Computed values

| Formula | System | Method | Remark | CBM depth below vacuum [eV] |
|---|---|---|---|---|
| Sb3InSe2Te4 | sheet, -0.75% uniaxial strain in its plane, at right angles to a shortest lattice vector | PBE | doubtful | 4.41 |
| BiVBr6 | isolated sheet, uniaxial ε = +1% along the shortest lattice translation | WC | - | 5.72 |
| MoO3 | isolated sheet, uniaxially strained in-plane by +0.5%, normal to a shortest lattice vector | r2SCAN | - | 6.63 |
| Sc2SeTe2 | isolated sheet, uniaxially strained in-plane by +1.2%, normal to a shortest lattice vector | PBE | - | 4.67 |
| ordered Cd0.5Zn0.5F2 | isolated sheet, uniaxial ε = +3.6% along the shortest lattice translation | LAK | - | 4.47 |
| ordered GaTe0.5Se0.5 | isolated sheet, biaxial strain ε_∥ = +1% | LDA | doubtful | 4.63 |
| WSeTe | sheet, +2% biaxial strain in its plane | PBE | doubtful | 4.20 |
| ordered Hf0.5Zr0.5Se2 | isolated sheet | PBEsol | - | 5.16 |
| BiSbS3 | isolated sheet, biaxial strain ε_∥ = +6% | HSE06@PBE | doubtful | 5.78 |
| InTe | isolated sheet | HSE06 | - | 3.78 |
| ordered SnGePI0.5Br0.5 | isolated sheet, biaxial strain ε_∥ = +1.5% | PBE | doubtful | 4.28 |
| SnBiSbSe4 | sheet | PBEsol | doubtful | 5.05 |
| InS | isolated sheet | PBE | - | 4.69 |
| Sb6STe8 | isolated sheet, biaxial strain ε_∥ = +2.4% | PBE | - | 4.62 |
| Sb2SeTe2 | isolated sheet, biaxial strain ε_∥ = +2.25% | PBEsol | doubtful | 5.02 |
| TiS2 | sheet | r2SCAN | - | 5.77 |